Calculated properties

1. Zr4TiZn (P4/mmm, no. 123), (110) slab, 4.4 Å thick: r2SCAN meta-GGA computed energy band gap 0.00 eV
2. TaMo2ReSe8 (Pmm2): HSE06 hybrid DFT largest single-site spin moment (m_max) 0.444 μ_B
3. Pd8AuIn2 (C2/m, no. 12), (001) slab, 12.1 Å thick: DFT (PBEsol) electronic density of states near the Fermi level (within about 0.2 eV) 0.668 states/eV per atom
4. NbRuNiAl (F-43m, no. 216), (110) slab, 4.3 Å thick: HSE06 hybrid DFT (remark: doubtful: it includes the strain energy of another functional's geometry) specific surface energy 2.09 J/m²
5. SrRh2SiAs (I4mm, no. 107): SevenNet-0 (machine-learned potential) B_0 96 GPa
6. TaWCr4 (F-43m, no. 216), neutral vacant Ta site, pure-element reservoirs, 24-atom supercell: r2SCAN meta-GGA defect formation energy 4.00 eV
7. Fe2CoNi5 (Cmmm, no. 65): mTASK computed energy band gap 0.00 eV
8. Ba3NiS4 (R-3c, no. 167): HSE06 hybrid DFT largest single-site spin moment (m_max) 1.313 μ_B
9. Zr6AlAs2, (10-10) film, about 13 Å thick (on the ordered crystal's own axes), with Hf for the outermost Zr: optB88-vdW electronic density of states near the Fermi level (within about 0.2 eV) 0.945 states/eV per atom
10. Mg2YGa4 (C2/c, no. 15), (100) slab, 8.1 Å thick: DFT-LDA (remark: doubtful: it includes the strain energy of another functional's geometry) specific surface energy 1.06 J/m²
11. Sc2Rh3Sn2 (R3m), Si substituting for Sn (11-fold site), 1 in 8: DFT (PBEsol) substitution energy 0.18 eV
12. SrSnF6 (R-3, no. 148), Al-for-Sn substitution, on 1 of 4 sublattice sites: HSE06 hybrid DFT computed largest gap near E_F 6.447 eV, computed highest occupied to lowest unoccupied eigenvalue gap 1.044 eV, total spin moment per cell 1 μ_B, largest single-site spin moment (m_max) 0.160 μ_B
13. BaIn2Ir4Sn4 (I-42m, no. 121), (100) slab, 10.6 Å thick: BLYP (remark: doubtful: it includes the strain energy of another functional's geometry) specific surface energy 1.04 J/m²
14. HoFe2B2 (I4/mmm, no. 139): optB86b-vdW+U electronic density of states near the Fermi level (within about 0.2 eV) 0.778 states/eV per atom, spin polarization P close to the Fermi level -40.68 %, largest single-site spin moment (m_max) 3.962 μ_B
15. In7GaSe4S4 (P1, no. 1), neutral interstitial Se, pure-element reservoirs, 32-atom supercell: HSE06+D3(BJ) (remark: doubtful: it includes the strain energy of another functional's geometry) defect formation energy 0.74 eV
16. Cd4HgS5 (Imm2, no. 44): Stillinger-Weber (force field) volume per atom 24.9 Å³/atom
17. CuFeSb (R3m): DFT (PBEsol) v_t (polycrystal) 2.214 km s⁻¹, θ_D from elastic constants 294.9 K
18. CsRbMgMnF6 (Pmmm): DFT (PBEsol) magnetization M 0.50 μ_B/atom
19. Zr6RuBi2 (P31m, no. 157), neutral Ru on the Bi site, 27-atom supercell: r2SCAN meta-GGA average outward displacement of the defect's nearest neighbors -0.114 Å, largest atomic shift in the host crystal 0.273 Å
20. cubic SrTiO3 (Pm-3m), Ir substituting for Sr, 1 in 8: N12 (remark: doubtful: it includes the strain energy of another functional's geometry) substitution energy 11.30 eV
21. CaTl2Br4 (C2/m, no. 12): HSE06 hybrid DFT computed direct band gap 4.427 eV
22. HfPd9Zn2 (P4/mmm), Ag substituting for Pd (site 2 of 4), 1 in 36: r2SCAN meta-GGA electronic density of states near the Fermi level (within about 0.4 eV) 0.733 states/eV per atom
23. MnPtGe (P-6m2): MACE-MPA-0 (machine-learned potential) (remark: without LO-TO splitting) highest phonon wavenumber at q = 0 (without LO–TO splitting) 226 1/cm
24. Ni3Sb2As2 (P21/c, no. 14), (010) slab, 6.4 Å thick: DFT (PBEsol) E_vac − E_F 4.77 eV
25. SbSeCl (R-3m, no. 166), sheet, 5L: r2SCAN+D3(BJ) computed direct band gap 1.023 eV
26. Pd4Ni, (001) film, thickness ≈ 9 Å, indexed as {100} in the underlying cubic cell: PBEsol+SOC electronic density of states near the Fermi level (within about 0.2 eV) 1.622 states/eV per atom, largest single-site spin moment (m_max) 0.887 μ_B, maximum on-site orbital magnetic moment (absolute value) 0.095 μ_B
27. BaIrSbO6 (P312), (11-20) surface, 8.0 Å film: r2SCAN meta-GGA magnetization M 0.07 μ_B/atom
28. Ba2IrO6 (Fm-3m, no. 225): DFT (PBEsol) electronic density of states near the Fermi level (within about 0.2 eV) 0.567 states/eV per atom, isotropic shear modulus μ (Hill approximation) 24.62 GPa, E_Hill 65.58 GPa, second-order elastic constant C11 94.40 GPa, second-order elastic constant C12 50.26 GPa, second-order elastic constant C44 26.49 GPa
29. In3GaSe4 (Cm, no. 8), Ge-for-In substitution (site 3 of 3), on 1 of 12 sublattice sites: HSE06+D3(BJ) (remark: doubtful) total spin moment per cell 0.000 μ_B, largest single-site spin moment (m_max) 0.000 μ_B
30. TlAlI4 (P21/c, no. 14): DD-RSH-CAM computed largest gap near E_F 5.420 eV, computed highest occupied to lowest unoccupied eigenvalue gap 5.420 eV
31. SnGe2SiS8 (P2): LAK (remark: doubtful: it includes the strain energy of another functional's geometry) E_f -0.55 eV/atom
32. CaRhNiSi2 (I-4m2), (100) surface, 5.9 Å film: HSE06 hybrid DFT computed energy band gap 0.00 eV